Formula  Space group  Case  Theory  Remark  Result
surface-bound SiH3 on the Si-terminated (112) plane of tetragonal-phase MoSi2  -  supercell area of 1.24 nm²  rev-vdW-DF2  the surface itself rearranges  φ (coverage 8.1 nm⁻²) 4.95 eV; layer-averaged Bader charge of the adsorbates at a surface density of 8.1 nm⁻² -0.03 e
AlNi  No. 221  freestanding (110) thin film (t = 0.61 nm), thickness: 3 atomic layers, adsorbate: N (ordered, top side only), coverage: 8.6 atoms/nm²  r2SCAN  this method missed its lab check on elements' work functions; the adsorbed layer is unstable against desorbing as molecules  average work function of the top and bottom surfaces 5.33 eV
Mo3Si  No. 223  freestanding (100) thin film (t = 0.43 nm), 3-layer slab, Mo/Si-terminated on both sides  RPBE on rescaled r²SCAN geometries  this method missed its lab check on elements' work functions  electron work function 4.50 eV
AlIr  No. 221  freestanding (111) thin film (t = 0.78 nm), 9-atomic-layer slab with two Al-terminated surfaces  r2SCAN  this method missed its lab check on elements' work functions  electron work function 4.77 eV